Computed values

| crystal | system | method | remark | result |
|---|---|---|---|---|
| bare (110) face of RuAl | surface Ru atom (bonded to 6 Al and 4 Ru, and to I of the adsorbate; 0.1 Å above the adsorbate-free surface's top heavy atom; one of 5 alike) beside reacted SiI4 (split into ISi (on Ru) and 3 × I (on Ru)), coverage = 1.00/nm2 | r²SCAN+rVV10 | other products may be lower | Ru-Al bond length (min) 2.53 Å; distance from Ru to its farthest bonded Al neighbor 2.62 Å; min. Ru-Ru bond distance 2.87 Å; longest Ru–Ru bond length 3.07 Å; substrate–adsorbate bond distance d(Ru–I) 2.69 Å |
| NiCl + Cl⁻ channel of DEA to gaseous NiCl₂ | - | r²SCAN-D4//ωB97X-D3(BJ) | not checked against measurements | thermochemical threshold E_th(0 K) 0.71 eV |
| GaMe3 adsorbed on Mo(110), with half a layer of O in threefold hollows (2×1) | coverage 0.89 per nm², intact | r²SCAN+rVV10 | at best metastable, as a reacted form is lower in r2SCAN+rVV10 | net Bader charge of the adsorbate 0.11 e; ΔΦ_ads -0.42 eV |
| the reaction Rh(cod)(Cp)* → Rh(cyclo[CCHCHCHCH])(cod)* + H* on Rh(111) precovered with 3.8 NH per nm² | 1.57 nm² cell, cod: 1,5-cyclooctadiene | harmonic transition-state theory on optB88-vdW//rev-vdW-DF2 | the same calculation in rev-vdW-DF2 missed its lab check on clean surfaces' barriers; any barrier to entering the layer is left out; may be too fast, as any rise to the separated fragments isn't counted | log10 γ (reaction probability per gas-phase collision with the surface, no blocking by the layer, 300 °C) 0.0 |
| polar orthorhombic (Pca21) HfO₂ with Ca on 3.12% of the cation sites and compensating vacancies on 1.56% of the O sites | (001) thin film, 0% epitaxial strain, one Hf₃₁CaO₆₃ SQS supercell, lowest unconstrained path found for ferroelectric switching of 32 f.u. | r²SCAN+rVV10 | - | transition-state volume per cation 33.38 Å3; calculated band gap (at the transition state) 4.14 eV |
| one Ti atom on free-standing pristine monolayer h-BN, at 2% biaxial tension | - | rev-vdW-DF2 on r²SCAN+rVV10 geometries | not checked against measurements; assumes that the spin changes freely | penetration barrier through the sheet from the landing site 4.58 eV |
| a-TiO₂ with an OH site density of 4.1 sites/nm² | reaction [C5H7O2]* + MoCl5 → Cl* + [C5H7O2]MoCl4* at a full inhibitor layer of acetylacetone (enol) (bound by Hacac + OH* → C5H7O2* + H2O; 2.0 per nm²), A = 1.46 nm², P = 10 Pa | transition-state theory on r²SCAN+rVV10 | not checked against measurements; from a constrained structure, not a true saddle; in the adsorbed product the ligand only bridges to the surface; one patch of a glass that a learned potential made; the constraint may raise the top; the product can fall back, so it assumes a further step that takes 1 s; with estimated vibrations | log10 of the net rate per site in s⁻¹ at 250 °C, ignoring competing reactions -4.9; log10 of the net rate per site in s⁻¹ at 400 °C, ignoring competing reactions -6.9; log10 of the net rate per site in s⁻¹ at 550 °C, ignoring competing reactions -8.2 |
| amorphous In-Zn oxide (In:Zn = 1:1) | In atom (bonded to 5 O at 2.01 to 2.36 Å), defect-free, quenched sample 4 | HSE06 on r²SCAN geometries | such values missed their lab check, which had only other elements; a learned potential made the glass | ¹¹⁵In NMR quadrupolar coupling parameter C_Q -434 MHz |